Simulation summary

1. Nb3In (space group Pm-3n), Ga substituting for In, 1 in 8: r2SCAN meta-GGA a-axis length 5.290 angstrom, ⟨d_NN⟩ (dopant site, 12-fold coordination) 2.883 angstrom, atomic volume change ΔΩ/Ω_0 -0.931 %
2. rhombohedral CsNaTlBi (space group R3m, rhombohedral), Sn_Bi center, 1 out of 8: r2SCAN meta-GGA a-axis length 5.307 angstrom, c-axis length 20.73 angstrom, ⟨d_NN⟩ (dopant site, 6-fold coordination) 3.182 angstrom, atomic volume change ΔΩ/Ω_0 -0.045 %
3. Sn4SeS3Te4 (space group Cm): r2SCAN+rVV10 mean atomic volume 28.6 Å³/atom
4. tetragonal MgWRh6 (space group P4/mmm, tetragonal), Mo_W center, 1 out of 4: HSE06 hybrid DFT density of states within about 0.4 eV of the Fermi energy 0.516 states/eV per atom
5. tetragonal CoAgCu6 (space group P4/mmm, tetragonal), Ni_Co center, 1 out of 4: DFT (PBEsol) a-axis length 3.635 angstrom, c-axis length 7.205 angstrom, ⟨d_NN⟩ (dopant site, 12-fold coordination) 2.515 angstrom, atomic volume change ΔΩ/Ω_0 -0.081 %
6. LiO (space group C2/m): HSE06 hybrid DFT a-axis length 5.658 angstrom, unit cell dimension b 3.469 angstrom, c-axis length 3.883 angstrom
7. rhombohedral Zr6GaO (space group R-3, rhombohedral): r2SCAN meta-GGA a-axis length 8.476 angstrom, c-axis length 7.587 angstrom, density 6.682 g/cm³, mean NN distance 2.367 angstrom, mean Ga–neighbor distance (12 nearest neighbors) 3.131 angstrom
8. orthorhombic InGaSb2 (space group Pmn2_1, orthorhombic), (0 1 0) slab, 18.0 Å thick layer: HSE06 hybrid DFT CBM depth below vacuum 3.90 eV
9. hexagonal MgV6P4 (space group P-6m2, hexagonal), Sb_P center (6-fold site), 1 out of 12: rev-vdW-DF2 density of states within about 0.4 eV of the Fermi energy 0.829 states/eV per atom
10. triclinic H2AlCl5 (space group P1, triclinic): r2SCAN+D3(BJ) (remark: doubtful) directional harmonic mean hole mass ⟨1/m_h*⟩⁻¹ 4.513 m₀
11. tetragonal CdHgZn2S4 (space group I-4, tetragonal): TPSS computed widest band gap in the vicinity of the Fermi level 1.174 eV, computed HOMO-LUMO energy gap ΔE_HL 1.174 eV
12. orthorhombic Ta5GaB2 (space group Fmmm, orthorhombic), C_B center, 1 out of 8: HSE06 hybrid DFT (remark: doubtful: it includes the strain energy of another functional's geometry) substitutional energy 0.89 eV
13. orthorhombic Zn3Ga2Si3N8 (space group Cmm2, orthorhombic), neutral Vac_N center (next to 1 Ga, 1 Si and 2 Zn), 32 atoms per supercell: HSE06 hybrid DFT (remark: doubtful) total magnetization of the cell 0.000 μB, maximum local spin moment 0.000 μB
14. hexagonal Mg3RhPt2In3 (space group P-62m, hexagonal): HSE12 computed band gap E_g 0.00 eV
15. monoclinic Ca7CuPt2O12 (space group C2, monoclinic), H_O center (site 3 of 6), 1 out of 24: PBEsol+DMFT largest long-lived d-shell local moment in the paramagnetic state 0.878 μB, largest instantaneous d-shell magnetic moment 0.956 μB
16. Sr2SeBr2, Te_Br center in a sheet, 1 out of 14: TASK total magnetization of the cell 1 μB
17. monoclinic Sr2ScRuO6 (space group C2/m, monoclinic), neutral Vac_O center (5-fold site), 30 atoms per supercell: r2SCAN meta-GGA (remark: not the ground state) total magnetization of the cell 9 μB, maximum local spin moment 2.017 μB
18. trigonal RuPdPtO6 (space group P312, trigonal): DFT-LDA density of states within about 0.4 eV of the Fermi energy 0.536 states/eV per atom, spin polarization P close to the Fermi level -42.10 %, maximum local spin moment 0.869 μB
19. FrSnAs (space group P63mc), (10-10) surface, 14.6 Å film: r2SCAN+rVV10+SOC (remark: doubtful: it includes the strain energy of another functional's geometry) surface energy 0.53 J/m2
20. monoclinic Pt2Ni5Ga2 (space group C2/m, monoclinic): PET-OMat-S (machine-learned potential) lowest zone-centre optic mode frequency (negative when imaginary) 79.71 cm⁻¹
21. trigonal BaCa2Br6 (space group P-31m, trigonal), (11-20) slab, 3.7 Å thick layer: HSEsol IP 7.54 eV
22. tetragonal IrAgCu6 (space group P4/mmm, tetragonal), neutral Vac_Ag center, 32 atoms per supercell: r2SCAN meta-GGA density of states within about 0.4 eV of the Fermi energy 0.595 states/eV per atom
23. tetragonal Ta5Nb4Pd (space group P4/mmm, tetragonal), (1 0 1) slab, 12.8 Å thick layer: r2SCAN meta-GGA workfunction 3.54 eV
24. hexagonal Ta3PbS6 (space group P6_3/mcm, hexagonal), Sb_Ta center (site 1 of 2), 1 out of 12: r2SCAN+rVV10+SOC density of states within about 0.4 eV of the Fermi energy 0.300 states/eV per atom
25. tetragonal SrLa4Te5 (space group I4/mmm, tetragonal), (1 0 0) slab, 6.8 Å thick layer: DFT (PBEsol) surface energy 0.78 J/m2
26. palmierite-type Ba3Nb2O8 (space group R-3m, rhombohedral), As_Nb center, 1 out of 4: DFT (PBEsol) a-axis length 5.944 angstrom, c-axis length 21.15 angstrom, ⟨d_NN⟩ (dopant site, 4-fold coordination) 1.712 angstrom, atomic volume change ΔΩ/Ω_0 -2.291 %
27. cubic HfRu3C (space group Pm-3m, cubic), neutral Vac_C center, 40-atom supercell, elemental reference states: r2SCAN+SOC defect formation energy 0.39 eV
28. tetragonal Sc12GaAl3 (space group P4/mmm, tetragonal), neutral Vac_Sc center (site 3 of 5), 32 atoms per supercell: optPBE-vdW density of states within about 0.4 eV of the Fermi energy 1.304 states/eV per atom
29. orthorhombic dicalcium cuprate (space group Immm, orthorhombic): HSEsol density of states within about 0.2 eV of the Fermi energy 0.086 states/eV per atom
30. trigonal Hf2TaS4Se2 (space group P3m1, trigonal), neutral Vac_S center (site 2 of 4), 36 atoms per supercell: optB88-vdW (remark: doubtful: the average over energy may be far from the value at the Fermi level itself, and can even change the other way) density of states within about 0.4 eV of the Fermi energy 0.223 states/eV per atom
31. monoclinic Tl2HSBr (space group P2_1/m, monoclinic), (1 0 0) slab, 18.0 Å thick layer: DFT (PBEsol) surface energy 0.16 J/m2
32. ScCuZrSe4 (space group Imma), Y substituting for Sc, 1 in 4: r2SCAN meta-GGA a-axis length 7.737 angstrom, unit cell dimension b 7.799 angstrom, c-axis length 10.98 angstrom, ⟨d_NN⟩ (dopant site, 6-fold coordination) 2.824 angstrom, atomic volume change ΔΩ/Ω_0 1.611 %